Simulation summary

Ni2CoTaO6 (R3) | DFT (r2SCAN) | volume per atom: 10.2 Å³/atom